Computed values

[r²SCAN] Bi₂CuPdO₆ (P2₁/c): abs(m_spin) on Cu (SOC) = 0.54 Bohr magnetons
[r²SCAN] Ni₂IrPt₃ (Cmmm): abs(m_spin) on Ir (SOC) = 0.23 Bohr magnetons, abs(m_spin) on Pt (SOC) = 0.26 Bohr magnetons, total spin magnetic moment with spin-orbit coupling = 2.57 μB per formula unit
[r2SCAN+U] Ca3Mn2CmO8 (P4mm): magnitude of the Cm spin magnetic moment with spin-orbit coupling = 6.06 Bohr magnetons, total spin magnetic moment with spin-orbit coupling = 0.17 μB per formula unit
[r2SCAN+rVV10] CaEuH₂I₂ (P4mm): abs(m_spin) on Eu (SOC) = 6.66 Bohr magnetons, total spin magnetic moment with spin-orbit coupling = 6.98 μB per formula unit